Calculations on TaNbS$_5$ (P2/m, monoclinic) with DFT (LDA) (remark: doubtful) yield an orientationally averaged effective hole mass (harmonic average) of 0.864 m_e.
Calculations on Cd$_3$Hg$_2$S$_3$Se$_2$ (R3m, rhombohedral) with PBEsol+D3 yield a lowest optical phonon frequency at Γ (imaginary shown as negative) of 15.65 cm⁻¹.